| Formula | Symmetry | Theory | Result | lab value |
|---|---|---|---|---|
| SiS | Pmna, orthorhombic | r2SCAN+rVV10 | formation energy from the elements -0.47 eV per atom | - |
| LaF$_3$ | Pm$\bar{3}$n, cubic | r²SCAN | D$_{calc}$ 6.55 g/cm3; E$_{hull}$ (compound itself excluded from the hull) 120 meV atom⁻¹; cohesive energy of the solid 6.03 eV per atom | LaF3 (P-3c1): cohesive energy 6.13 eV per atom (heats of formation); LaF3 (hexagonal, P-3c1): density 5.94 g/cm³ |